DFT results

Crystal & Space group & Functional & Result \\
\hline
Zr4CN3 & Pm-3m & r2SCAN meta-GGA & ⟨V$_{Bader}$⟩(Zr) 11.5 Å3; ⟨V$_{Bader}$⟩(C) 14.2 Å3; ⟨V$_{Bader}$⟩(N) 12.8 Å3 \\
La$_{2}$Pt$_{3}$Al$_{4}$Sn & P$\bar{4}$m2, No. 115 & r2SCAN meta-GGA & ⟨V$_{Bader}$⟩(La) 21.8 Å3; ⟨V$_{Bader}$⟩(Pt) 33.1 Å3; ⟨V$_{Bader}$⟩(Al) 8.5 Å3; ⟨V$_{Bader}$⟩(Sn) 27.1 Å3 \\
Na$_{2}$YMoO$_{4}$(PO$_{4}$) & Ibca, No. 73 & r2SCAN meta-GGA & ⟨V$_{Bader}$⟩(Na) 9.9 Å3; ⟨V$_{Bader}$⟩(Y) 11.7 Å3; ⟨V$_{Bader}$⟩(Mo) 11.2 Å3; ⟨V$_{Bader}$⟩(P) 2.7 Å3; ⟨V$_{Bader}$⟩(O) 17.5 Å3 \\
Ca$_{2}$CoNbO$_{6}$ & P2$_{1}$/m, No. 11 & r2SCAN+U & ⟨V$_{Bader}$⟩(Ca) 11.4 Å3; ⟨V$_{Bader}$⟩(Co) 7.8 Å3; ⟨V$_{Bader}$⟩(Nb) 8.6 Å3; ⟨V$_{Bader}$⟩(O) 12.8 Å3 \\
LaAuSb & P3m1 & r2SCAN+rVV10 & ⟨V$_{Bader}$⟩(La) 23.0 Å3; ⟨V$_{Bader}$⟩(Au) 28.1 Å3; ⟨V$_{Bader}$⟩(Sb) 29.2 Å3 \\
VMnB$_{2}$ & Pnma, No. 62 & r2SCAN meta-GGA & ⟨V$_{Bader}$⟩(V) 8.8 Å3; ⟨V$_{Bader}$⟩(Mn) 9.8 Å3; ⟨V$_{Bader}$⟩(B) 8.4 Å3 \\
CeAcSbO$_{2}$ & I4mm, No. 107 & r2SCAN meta-GGA & ⟨V$_{Bader}$⟩(Ce) 19.4 Å3; ⟨V$_{Bader}$⟩(Ac) 23.6 Å3; ⟨V$_{Bader}$⟩(Sb) 43.9 Å3; ⟨V$_{Bader}$⟩(O) 13.6 Å3 \\
C$_{9}$H$_{10}$Cl$_{2}$CuN$_{2}$ & P$\bar{1}$, No. 2 & r2SCAN+rVV10 & ⟨V$_{Bader}$⟩(N) 12.3 Å3; ⟨V$_{Bader}$⟩(H) 6.2 Å3; ⟨V$_{Bader}$⟩(Cu) 13.1 Å3; ⟨V$_{Bader}$⟩(C) 9.9 Å3; ⟨V$_{Bader}$⟩(Cl) 33.3 Å3 \\
PdAu$_{5}$In$_{2}$ & Pbam, No. 55 & r2SCAN meta-GGA & ⟨V$_{Bader}$⟩(Pd) 16.9 Å3; ⟨V$_{Bader}$⟩(Au) 19.2 Å3; ⟨V$_{Bader}$⟩(In) 15.3 Å3 \\
MnPdPt4As & P4/mmm & r2SCAN meta-GGA & ⟨V$_{Bader}$⟩(Mn) 10.0 Å3; ⟨V$_{Bader}$⟩(Pd) 15.1 Å3; ⟨V$_{Bader}$⟩(Pt) 18.1 Å3; ⟨V$_{Bader}$⟩(As) 12.6 Å3 \\
Ba$_{4}$RhIn & C2/c, No. 15 & r2SCAN meta-GGA & ⟨V$_{Bader}$⟩(Ba) 35.8 Å3; ⟨V$_{Bader}$⟩(Rh) 33.1 Å3; ⟨V$_{Bader}$⟩(In) 64.1 Å3 \\
TaNbGe2As2 & P4mm & r2SCAN meta-GGA & ⟨V$_{Bader}$⟩(Ta) 14.1 Å3; ⟨V$_{Bader}$⟩(Nb) 13.9 Å3; ⟨V$_{Bader}$⟩(Ge) 16.6 Å3; ⟨V$_{Bader}$⟩(As) 20.3 Å3 \\